First-principles data

CsK(ClO₄)₂ (R-3m)
functional: DFT-r2SCAN
m_e*: 0.58 m_0

Mg₃Sn₂O₇ (Cmc2₁)
functional: DFT-r2SCAN
m_e*: 0.33 m_0

MgInGaSe₄ (I-4)
functional: r2SCAN+rVV10
m_e*: 0.20 m_0

mullite-type Bi₂Fe₂Al₂O₉
functional: r2SCAN+U
m_e*: 9.20 m_0

SrCu₂Te₂ (P-3m1)
functional: r2SCAN+rVV10
m_e*: 0.41 m_0

Mg₂InNpO₆ (R3)
functional: DFT-r2SCAN
m_e*: 43.00 m_0

HgGaSeBr (P3m1)
functional: r2SCAN+rVV10
m_e*: 0.20 m_0

C7H4N2O2Se (P21)
functional: r2SCAN+rVV10
m_e*: 16.00 m_0

YBiO2I2 (P4mm)
functional: r2SCAN+rVV10
m_e*: 0.28 m_0

K₂SiSeS₂ (C2/m)
functional: r2SCAN+rVV10
m_e*: 0.85 m_0

Sc₄OsCl₄ (C2/c)
functional: DFT-r2SCAN
m_e*: 4.60 m_0

La₂AcPuO₈ (P2/m)
functional: DFT-r2SCAN
m_e*: 6.40 m_0

Ag₂Mn(BO₃)₂ (R-3)
functional: r2SCAN+U
m_e*: 6.70 m_0

Cs₂(HF)(HF₂)Cl (Fmm2)
functional: DFT-r2SCAN
m_e*: 0.49 m_0

Tl₅Hg₂I₄Br₅ (I4/mcm)
functional: r2SCAN+rVV10
m_e*: 1.30 m_0

MoCl2 (Cmce)
functional: r2SCAN+U+rVV10
m_e*: 30.00 m_0